{"formula": "Al5Pt3", "sg": "C2/m, monoclinic", "xc": "EAM (force field)", "remark": "doubtful: it relaxed to a cell whose proportions differ from the given one's by over 8%", "softest optical mode frequency at q = 0 (negative if unstable) [1/cm]": 59.19}
{"formula": "C12H4I4O2S4", "sg": "P-1, triclinic", "case": "under 1.5 GPa", "xc": "r2SCAN+D3(BJ)", "softest optical mode frequency at q = 0 (negative if unstable) [1/cm]": 43.23}
{"formula": "PtNiCoTa", "sg": "F-43m, cubic", "xc": "DFT-HSE06", "softest optical mode frequency at q = 0 (negative if unstable) [1/cm]": 112.5}
{"formula": "SnGaTi6", "sg": "Pmm2, orthorhombic", "xc": "PET-OMAD-S (machine-learned potential)", "softest optical mode frequency at q = 0 (negative if unstable) [1/cm]": 87.77}
{"formula": "NiMnFe2", "sg": "Fm-3m, cubic", "xc": "DFT-HSE06", "softest optical mode frequency at q = 0 (negative if unstable) [1/cm]": 165.5}
{"formula": "ZnHg5Se5Te", "sg": "Pmm2, orthorhombic", "xc": "Stillinger-Weber (force field)", "softest optical mode frequency at q = 0 (negative if unstable) [1/cm]": 30.39}
{"formula": "ZnZrO3", "sg": "I4/mcm", "xc": "MACE-MPA-0 (machine-learned potential)", "softest optical mode frequency at q = 0 (negative if unstable) [1/cm]": -283.4}
{"formula": "InAuSr2", "sg": "Amm2, orthorhombic", "xc": "MACE-MPA-0 (machine-learned potential)", "softest optical mode frequency at q = 0 (negative if unstable) [1/cm]": 58.82}
{"formula": "SiAs2O7", "sg": "P6_3/m, hexagonal", "xc": "MACE-MPA-0 (machine-learned potential)", "softest optical mode frequency at q = 0 (negative if unstable) [1/cm]": -30.03}
{"formula": "Ag4Ni3Co", "sg": "R3m, rhombohedral", "xc": "EAM (force field)", "softest optical mode frequency at q = 0 (negative if unstable) [1/cm]": 34.71}
{"formula": "KLiCrO4", "sg": "I-4", "xc": "PET-MAD-S 1.6 (machine-learned potential)", "softest optical mode frequency at q = 0 (negative if unstable) [1/cm]": 27.75}
{"formula": "FeTi2ScO6", "sg": "R3, rhombohedral", "xc": "SevenNet-l3i5 (machine-learned potential)", "softest optical mode frequency at q = 0 (negative if unstable) [1/cm]": 134.4}